Ga3BN3P (space group P3m1), (11-20) surface, 4.8 Å film by vdW-DF2 (remark: doubtful: it includes the strain energy of another functional's geometry) => γ_surf 1.32 J m-2
Sc3Ta2NbC6 (space group C2/m, No. 12), (010) surface, 14.3 Å thick film by r²SCAN+SOC (remark: doubtful: it includes the strain energy of another functional's geometry) => γ_surf 3.27 J m-2